First-principles data

Crystal  Space group  System  Theory  Result
Al4InCuO8  F-43m, No. 216  neutral point defect Cu_In, 56-atom cell  r²SCAN  average nearest-neighbor outward relaxation at the defect site -0.010 Å; maximum host-atom displacement 0.054 Å
Hf5S8Se2  -  neutral Se vacancy in a sheet, 30-atom cell  r²SCAN  work function Φ 4.84 eV